Computed values

formula & symmetry & case & experiment & theory & remark & electrical resistivity at 300 K [μΩ·cm] \\
\hline
AgCuZn2 & Pmmn & - & - & r2SCAN & - & 6 \\
RhCu & P4mm & - & - & r2SCAN & - & 17 \\
Nb4Mo & I4/m & - & - & PBEsol & - & 14 \\
TaW2VP4 & C2 & - & - & PBEsol & - & 17 \\
Ta2Ge & I4/mcm & - & Ta2Ge (phase not stated): resistivity 330 μΩ cm (298 K) & PBEsol & - & 55 \\
Nb4V2Mo3 & P-3m1 & - & - & r2SCAN & - & 17 \\
RuRhGaGe & F-43m & - & - & PBEsol & - & 16 \\
Cu2As & Fm-3m & - & - & PBEsol & - & 12 \\
BaSn2 & P63/mmc & - & - & r2SCAN & doubtful & 89 \\
PtAgCu2 & P2/m & - & - & r2SCAN & - & 4 \\
TiW3N4 & P-6m2 & - & - & PBEsol & - & 27 \\
C54 TiSi2 & Fddd & - & resistivity 18 μΩ cm (bulk material, depends strongly on preparation) & r2SCAN & - & 11 \\
Hf3ZrCN3 & I4mm & same cell size and shape as Hf3TiCN3 & - & r2SCAN & - & 12 \\
NbZrTa2Si2 & Fmm2 & same cell size and shape as HfZrTa2Si2 & - & r2SCAN & - & 40 \\
Ru2PtNi & Cmmm & +2.4% biaxial strain parallel to (100) & - & PBEsol & - & 15 \\
CaZnSi & Imma & - & - & PBEsol & - & 16 \\
CaZnIn & C2/m & - & - & PBEsol & - & 23 \\
Sc3Ir2In3 & P-62m & - & - & r2SCAN & - & 24 \\
ScPt2Ga & P63/mmc & - & - & PBEsol & - & 26 \\
Ti5TaAl2C4 & P3m1 & - & - & r2SCAN & - & 36 \\
SrAu2Zn & R-3m & - & - & r2SCAN & - & 13 \\
SbRh3 & Pm-3m & same cell size and shape as VRh3 & - & PBEsol & - & 11 \\
Sc3ZnAl3Si2 & P-62m & - & - & PBEsol & - & 41 \\
La2Si3 & Imm2 & - & - & r2SCAN & doubtful & 96 \\